DFT results

Task: estimate the EAM (force field) result for CuAu<sub>2</sub>Fe [P4/mmm, tetragonal].
Answer: stiffness matrix element C44 61.62 GPa, isotropic Poisson ratio (VRH) 0.374, longitudinal sound velocity v<sub>l</sub> (polycrystalline) 3.658 km/s, transverse acoustic velocity v<sub>T</sub> in polycrystalline form 1.642 km/s and Debye temperature from elastic constants 227.1 K

Task: estimate the MACE-MPA-0 (machine-learned potential) result for Al<sub>2</sub>LaMg [P4/mmm, tetragonal].
Answer: stiffness matrix element C44 47.06 GPa, isotropic Poisson ratio (VRH) 0.193, longitudinal sound velocity v<sub>l</sub> (polycrystalline) 5.382 km/s, transverse acoustic velocity v<sub>T</sub> in polycrystalline form 3.321 km/s and Debye temperature from elastic constants 380.5 K

Q: What does SevenNet-0 (machine-learned potential) give for CoLuSi [P4/nmm, tetragonal]?
A: The stiffness matrix element C44 is 36.04 GPa, the isotropic Poisson ratio (VRH) is 0.305, the longitudinal sound velocity v<sub>l</sub> (polycrystalline) is 4.063 km/s, the transverse acoustic velocity v<sub>T</sub> in polycrystalline form is 2.154 km/s and the Debye temperature from elastic constants is 280.6 K.

Q: What does PET-OMAD-S (machine-learned potential) give for InCuNi<sub>2</sub> [P4/mmm, tetragonal]?
A: The stiffness matrix element C44 is 93.05 GPa, the isotropic Poisson ratio (VRH) is 0.323, the longitudinal sound velocity v<sub>l</sub> (polycrystalline) is 4.997 km/s, the transverse acoustic velocity v<sub>T</sub> in polycrystalline form is 2.556 km/s and the Debye temperature from elastic constants is 364.7 K.

Task: estimate the PET-MAD-S 1.6 (machine-learned potential) result for Al<sub>6</sub>CuPt [P4/mmm, tetragonal].
Answer: stiffness matrix element C44 40.02 GPa, isotropic Poisson ratio (VRH) 0.314, longitudinal sound velocity v<sub>l</sub> (polycrystalline) 5.508 km/s, transverse acoustic velocity v<sub>T</sub> in polycrystalline form 2.868 km/s and Debye temperature from elastic constants 391.9 K

Q: What does PET-OMAD-S (machine-learned potential) give for Hg3ZnSe3Te [R3m]?
A: The stiffness matrix element C44 is 13.52 GPa, the highest zone-center phonon frequency of the computed cell is 193.0 cm-1, the isotropic Poisson ratio (VRH) is 0.357, the longitudinal sound velocity v<sub>l</sub> (polycrystalline) is 3.038 km/s, the transverse acoustic velocity v<sub>T</sub> in polycrystalline form is 1.434 km/s and the Debye temperature from elastic constants is 157.4 K.

Task: estimate the PET-MAD-S 1.6+D3(BJ) (machine-learned potential) result for Mg<sub>3</sub>Be<sub>4</sub>Se<sub>2</sub>Te<sub>5</sub> [R3m, rhombohedral].
Answer: stiffness matrix element C44 17.65 GPa, isotropic Poisson ratio (VRH) 0.288, longitudinal sound velocity v<sub>l</sub> (polycrystalline) 4.319 km/s, transverse acoustic velocity v<sub>T</sub> in polycrystalline form 2.355 km/s and Debye temperature from elastic constants 268.2 K

Task: estimate the MACE-MPA-0 (machine-learned potential) result for AlEr<sub>2</sub>La [P4/mmm, tetragonal].
Answer: stiffness matrix element C44 42.24 GPa, isotropic Poisson ratio (VRH) 0.247, longitudinal sound velocity v<sub>l</sub> (polycrystalline) 3.514 km/s, transverse acoustic velocity v<sub>T</sub> in polycrystalline form 2.038 km/s and Debye temperature from elastic constants 220.9 K

Task: estimate the PET-OMAD-S (machine-learned potential) result for ordered In<sub>0.8</sub>Al<sub>0.2</sub>P<sub>0.2</sub>As<sub>0.8</sub> [I-4m2, tetragonal].
Answer: stiffness matrix element C44 37.32 GPa, isotropic Poisson ratio (VRH) 0.294, empirically estimated Vickers hardness 4.182 GPa, longitudinal sound velocity v<sub>l</sub> (polycrystalline) 4.309 km/s, transverse acoustic velocity v<sub>T</sub> in polycrystalline form 2.326 km/s and Debye temperature from elastic constants 259.3 K

Task: estimate the Stillinger-Weber (force field) result for Cd7ZnSe8 [P3m1].
Answer: stiffness matrix element C44 27.01 GPa, isotropic Poisson ratio (VRH) 0.266, longitudinal sound velocity v<sub>l</sub> (polycrystalline) 4.101 km/s, transverse acoustic velocity v<sub>T</sub> in polycrystalline form 2.317 km/s and Debye temperature from elastic constants 255.8 K

Q: What does PET-OMat-S+D3(BJ) (machine-learned potential) give for AlCd<sub>2</sub>NaS<sub>4</sub> [I-42m, tetragonal]?
A: The stiffness matrix element C44 is 23.04 GPa, the isotropic Poisson ratio (VRH) is 0.374, the longitudinal sound velocity v<sub>l</sub> (polycrystalline) is 4.328 km/s, the transverse acoustic velocity v<sub>T</sub> in polycrystalline form is 1.942 km/s and the Debye temperature from elastic constants is 227.2 K.

Q: What does PET-OMAD-S (machine-learned potential) give for RhAuMg<sub>2</sub> [P4/mmm, tetragonal]?
A: The stiffness matrix element C44 is 76.57 GPa, the isotropic Poisson ratio (VRH) is 0.354, the longitudinal sound velocity v<sub>l</sub> (polycrystalline) is 4.097 km/s, the transverse acoustic velocity v<sub>T</sub> in polycrystalline form is 1.950 km/s and the Debye temperature from elastic constants is 261.1 K.

Task: estimate the PET-OMAD-S (machine-learned potential) result for Zn<sub>4</sub>BeS<sub>5</sub> [R3m, rhombohedral].
Answer: stiffness matrix element C44 32.25 GPa, isotropic Poisson ratio (VRH) 0.300, longitudinal sound velocity v<sub>l</sub> (polycrystalline) 5.692 km/s, transverse acoustic velocity v<sub>T</sub> in polycrystalline form 3.045 km/s and Debye temperature from elastic constants 384.8 K

Task: estimate the EAM (force field) result for Mo<sub>5</sub>W<sub>2</sub>Zr [I4/mmm, tetragonal].
Answer: stiffness matrix element C44 114.6 GPa, isotropic Poisson ratio (VRH) 0.307, longitudinal sound velocity v<sub>l</sub> (polycrystalline) 5.872 km/s, transverse acoustic velocity v<sub>T</sub> in polycrystalline form 3.101 km/s and Debye temperature from elastic constants 406.9 K

Q: What does PET-OMAD-S (machine-learned potential) give for AlZnPS [R3m, rhombohedral]?
A: The stiffness matrix element C44 is 35.64 GPa, the isotropic Poisson ratio (VRH) is 0.283, the longitudinal sound velocity v<sub>l</sub> (polycrystalline) is 6.341 km/s, the transverse acoustic velocity v<sub>T</sub> in polycrystalline form is 3.488 km/s and the Debye temperature from elastic constants is 427.6 K.

Q: What does HSE06 give for ZnCoAuHf [F-43m, cubic] (remark: not the ground state)?
A: The stiffness matrix element C44 is 89.56 GPa, the maximum local spin moment is 1.941 μB, the isotropic Poisson ratio (VRH) is 0.333, the longitudinal sound velocity v<sub>l</sub> (polycrystalline) is 4.072 km/s, the transverse acoustic velocity v<sub>T</sub> in polycrystalline form is 2.039 km/s and the Debye temperature from elastic constants is 269.2 K.